DFT results

A surface Ir atom (bonded to 9 Ir, and to C of the adsorbate; 0.1 Å above the adsorbate-free surface's top heavy atom) beside the adsorbed product of the step RuCp2 → Ru(C5H5)* + C5H5* on clean Ir(111) surface (coverage = 0.98/nm2) was studied in r2SCAN+rVV10 (remark: the product may have lower forms), where its min. Ir-Ir bond distance equals 2.68 Å, its longest Ir-Ir bond distance equals 2.77 Å and its surface–adsorbate Ir–C bond length equals 2.11 Å.